{"compound": "monoclinic CsRbK2Pt2Te4", "space_group": "C2", "method": "AM05", "remark": "doubtful", "harmonic average of the effective mass of holes over crystal directions [m0]": 1.108}
{"compound": "trigonal Mg2HgZnTe4", "space_group": "P3m1", "method": "r²SCAN", "theoretical band gap E_g [eV]": 0.9}
{"compound": "In6GaBi2", "system": "(001) film, about 8 Å thick (on the ordered crystal's own axes)", "method": "GGA-PBEsol", "theoretical band gap E_g [eV]": 0.0}
{"compound": "rhombohedral Pb2AlTaO6", "space_group": "R-3", "system": "substitutional Si impurity at the Al site, 1 in 4", "method": "GGA-PBEsol", "unit-cell parameter a [Å]": 5.519, "lattice parameter c [Å]": 13.52, "mean dopant-site bond length (CN = 6) [Å]": 1.842, "relative change in mean atomic volume [%]": -0.883}
{"compound": "monoclinic Ge3SSeTe", "space_group": "Cm", "system": "(010) surface plane, 9.9 Å film", "method": "DFT-LDA", "electron affinity [eV]": 4.4}
{"compound": "triclinic GaSe2", "space_group": "P-1", "system": "isolated sheet, 4 layers", "method": "HSE06+D3", "theoretical lowest direct bandgap [eV]": 1.408, "harmonic average of the effective mass of holes over crystal directions [m0]": 1.889}
{"compound": "Sr2GdRuO6", "space_group": "P21/c", "system": "neutral Ru vacancy, 40-atom cell", "method": "PBEsol+DMFT", "remark": "not the ground state", "long-time d-shell moment in the paramagnet (maximum over sites) [μB]": 2.053, "largest instantaneous d-shell magnetic moment [μB]": 2.451}
{"compound": "NaRuPb2O6", "space_group": "P21/c", "system": "(001) surface, 16.1 Å film", "method": "GGA-PBEsol", "remark": "doubtful", "surface formation energy [J m-2]": 0.6}